r2SCAN shifted to the HSE06 gap predicts that Cu$_2$SrSiS$_4$ (space group I222) has a calculated absorption onset relative to the band gap of 0.90 eV, a threshold energy for direct absorption of 10 per micrometer of 3.41 eV, an optical absorption coefficient for vertical transitions at a wavelength of 589 nm of 0.35 per μm and an ideal solar conversion efficiency of a 0.5 micron thick PV cell without phonon-assisted absorption of 10.9 %.
r²SCAN predicts that Y2Zr3Si4 (space group P21/c) has a CIE L* of 72, a CIE a* of 1, a b* of 3 and a CIELAB chroma C* of 3.